First-principles data

Task: estimate the r2SCAN+rVV10 result for Nd-substituted m-phase HfO<sub>2</sub> (P21/c) with a Nd cation fraction of 6.25% and a compensating O-vacancy fraction of 1.56% (ε<sub>xx</sub> = ε<sub>yy</sub> = 0% referred to the polar phase's (001) plane, this phase's own lowest-energy orientation, one SQS realization, Hf<sub>30</sub>Nd<sub>2</sub>O<sub>63</sub>).
Answer: average Born effective charge of Nd 4.13 e, average Born effective charge of Hf 5.11 e and average Born effective charge of O -2.57 e